{"compound": "HfNi11P (hafnium nickel phosphide)", "space_group": "C2/m", "system": "neutral Ni monovacancy (next to 10 Ni), 26-atom cell, from the pure elements", "method": "DFT (PBEsol)", "defect formation enthalpy ΔH_f [eV]": 1.40}
{"compound": "K4Ta3NbO12 (potassium tantalum niobium oxide)", "space_group": "Im-3m", "system": "neutral O self-interstitial, 40-atom cell, from the pure elements", "method": "N12", "remark": "doubtful: it includes the strain energy of another functional's geometry", "defect formation enthalpy ΔH_f [eV]": 1.85}
{"compound": "HfMn8Al3 intermetallic", "space_group": "P3m1", "system": "neutral Al monovacancy (next to 4 Al and 12 Mn), 36-atom cell, from the pure elements", "method": "DFT (r2SCAN)", "remark": "doubtful", "defect formation enthalpy ΔH_f [eV]": 2.38}
{"compound": "Nb2MoRu9 intermetallic", "space_group": "P4/mmm", "system": "neutral Ru-on-Nb antisite defect, 48-atom cell, from the pure elements", "method": "BEEF-vdW", "remark": "doubtful: it includes the strain energy of another functional's geometry", "defect formation enthalpy ΔH_f [eV]": 0.95}
{"compound": "Ba2SrZn intermetallic", "space_group": "P4/mmm", "system": "neutral Sr-on-Ba antisite defect, 32-atom cell, from the pure elements", "method": "DFT (r2SCAN)", "defect formation enthalpy ΔH_f [eV]": 0.05}
{"compound": "Ta3Nb3AsP5", "space_group": "Cm", "system": "neutral Ta monovacancy (site 1 of 3), 36-atom cell, from the pure elements", "method": "DFT (r2SCAN)", "defect formation enthalpy ΔH_f [eV]": 4.04}
{"compound": "GaAl6Sb7 (gallium aluminum antimonide)", "space_group": "R3m", "system": "neutral Sb monovacancy (site 2 of 7), 42-atom cell, from the pure elements", "method": "hybrid DFT (HSE06)", "remark": "doubtful: it includes the strain energy of another functional's geometry", "defect formation enthalpy ΔH_f [eV]": 4.08}
{"compound": "KNaLi2S2", "space_group": "P4mm", "system": "neutral S vacancy (site 2 of 2), 24-atom cell, from the pure elements", "method": "MACE-MPA-0 (machine-learned potential)", "defect formation enthalpy ΔH_f [eV]": 4.38}
{"compound": "ZrCuGa intermetallic", "space_group": "Imm2", "system": "neutral Cu-on-Zr antisite defect (site 2 of 2), 24-atom cell, from the pure elements", "method": "hybrid DFT (HSE06)", "remark": "doubtful: it includes the strain energy of another functional's geometry", "defect formation enthalpy ΔH_f [eV]": 2.03}
{"compound": "HfZr2Rh2NiAl3", "space_group": "Cm", "system": "neutral Al monovacancy (site 1 of 2), 27-atom cell, from the pure elements", "method": "optB88-vdW", "remark": "doubtful: it includes the strain energy of another functional's geometry", "defect formation enthalpy ΔH_f [eV]": 2.61}
{"compound": "CaFe2Al3", "space_group": "Cmcm", "system": "neutral Al vacancy (7-fold site), 24-atom cell, from the pure elements", "method": "PET-OMat-S (machine-learned potential)", "defect formation enthalpy ΔH_f [eV]": 2.60}
{"compound": "Mo3RuIrPt", "space_group": "Amm2", "system": "neutral Mo-on-Ir antisite (site 1 of 2), 36-atom cell, from the pure elements", "method": "N12", "remark": "doubtful: it includes the strain energy of another functional's geometry", "defect formation enthalpy ΔH_f [eV]": 0.67}
{"compound": "Hf5AlSn2 intermetallic", "space_group": "C2/c", "system": "neutral Al monovacancy, 32-atom cell, from the pure elements", "method": "DFT (PBEsol)", "defect formation enthalpy ΔH_f [eV]": 3.68}
{"compound": "Zr3CN2", "space_group": "P-6m2", "system": "neutral Zr vacancy (site 3 of 4), 36-atom cell, from the pure elements", "method": "hybrid DFT (HSE06)", "remark": "doubtful: it includes the strain energy of another functional's geometry", "defect formation enthalpy ΔH_f [eV]": 8.64}
{"compound": "Cs2K2HgAs2", "space_group": "R-3m", "system": "neutral Cs vacancy, 28-atom cell, from the pure elements", "method": "DFT (LDA)", "remark": "doubtful: it includes the strain energy of another functional's geometry", "defect formation enthalpy ΔH_f [eV]": 1.76}
{"compound": "Nb6NiAu", "space_group": "Pm-3", "system": "neutral Nb vacancy, 32-atom cell, from the pure elements", "method": "hybrid DFT (HSE06)", "remark": "doubtful: it includes the strain energy of another functional's geometry", "defect formation enthalpy ΔH_f [eV]": 2.18}
{"compound": "Ag3Al5", "space_group": "P1", "system": "neutral Al vacancy (site 3 of 5), 32-atom cell, Ag-rich", "method": "hybrid DFT (HSE06)", "remark": "doubtful: it includes the strain energy of another functional's geometry", "defect formation enthalpy ΔH_f [eV]": 0.76}
{"compound": "ScZn3InO6 (scandium zinc indium oxide)", "space_group": "R3m", "system": "neutral Zn monovacancy (site 3 of 3), 33-atom cell, from the pure elements", "method": "WC", "remark": "doubtful: it includes the strain energy of another functional's geometry", "defect formation enthalpy ΔH_f [eV]": 5.39}
{"compound": "SnSi6 (tin silicide)", "space_group": "C2/m", "system": "neutral Si monovacancy (site 4 of 6), 42-atom cell, Sn-rich", "method": "MACE-MPA-0 (machine-learned potential)", "defect formation enthalpy ΔH_f [eV]": 2.85}
{"compound": "MgCdZnSe3", "space_group": "Cm", "system": "neutral Mg vacancy, 36-atom cell, from the pure elements", "method": "MACE-MPA-0 (machine-learned potential)", "defect formation enthalpy ΔH_f [eV]": 3.28}
{"compound": "Ba2CuGa3Al4", "space_group": "P-4m2", "system": "neutral Ga vacancy (4-fold site), 30-atom cell, from the pure elements", "method": "DFT (r2SCAN)", "defect formation enthalpy ΔH_f [eV]": 1.43}
{"compound": "Sn3GeSi8", "space_group": "P3m1", "system": "neutral Sn-on-Si antisite defect (site 8 of 8), 48-atom cell, from the pure elements", "method": "PET-OMat-S (machine-learned potential)", "defect formation enthalpy ΔH_f [eV]": 0.64}
{"compound": "Ni6BSi2", "space_group": "P31m", "system": "neutral Si vacancy, 27-atom cell, from the pure elements", "method": "DFT (LDA)", "remark": "doubtful: it includes the strain energy of another functional's geometry", "defect formation enthalpy ΔH_f [eV]": 3.51}
{"compound": "In4AlPSb4", "space_group": "Cm", "system": "neutral Cu interstitial, 30-atom cell, from the pure elements", "method": "r2SCAN+D4+SOC", "remark": "doubtful: it includes the strain energy of another functional's geometry", "defect formation enthalpy ΔH_f [eV]": 1.66}
{"compound": "Rb5NaO2Te", "space_group": "P4/mmm", "system": "neutral Te-on-Na antisite, 36-atom cell, from the pure elements", "method": "SevenNet-l3i5 (machine-learned potential)", "defect formation enthalpy ΔH_f [eV]": -0.54}
{"compound": "MgMo4Ir5 intermetallic", "space_group": "P4/mmm", "system": "neutral Ir monovacancy (site 3 of 3), 40-atom cell, from the pure elements", "method": "DFT (PBEsol)", "remark": "doubtful", "defect formation enthalpy ΔH_f [eV]": 3.58}
{"compound": "HgZn5S4Se2", "space_group": "P1", "system": "neutral S-on-Se antisite defect (next to 4 Zn), 24-atom cell, from the pure elements", "method": "hybrid DFT (HSE06)", "remark": "doubtful: it includes the strain energy of another functional's geometry", "defect formation enthalpy ΔH_f [eV]": -0.12}
{"compound": "Ba3Pt7Sn2 intermetallic", "space_group": "C2/m", "system": "neutral Pt monovacancy (6-fold site), 36-atom cell, from the pure elements", "method": "WC", "remark": "doubtful: it includes the strain energy of another functional's geometry", "defect formation enthalpy ΔH_f [eV]": 2.47}
{"compound": "Mn3Co8Si5", "space_group": "Pm-3m", "system": "neutral Co vacancy, 32-atom cell, from the pure elements", "method": "r2SCAN+rVV10", "remark": "doubtful: it includes the strain energy of another functional's geometry", "defect formation enthalpy ΔH_f [eV]": 1.62}
{"compound": "Ir3Cu intermetallic", "space_group": "P4/mmm", "system": "neutral Cu-on-Ir antisite defect (next to 12 Ir), 32-atom cell, Cu-rich", "method": "r2SCAN+SOC", "defect formation enthalpy ΔH_f [eV]": 0.85}
{"compound": "Y2Pt3PdGa2 intermetallic", "space_group": "P3m1", "system": "neutral Pt monovacancy (next to 3 Ga, 4 Pt and 4 Y), 32-atom cell, from the pure elements", "method": "r2SCAN+rVV10", "remark": "doubtful: it includes the strain energy of another functional's geometry", "defect formation enthalpy ΔH_f [eV]": 1.81}
{"compound": "Ta7Ir intermetallic", "space_group": "Pm-3", "system": "neutral Ta monovacancy (12-fold site), 32-atom cell, Ta-rich", "method": "DFT (PBEsol)", "defect formation enthalpy ΔH_f [eV]": 3.34}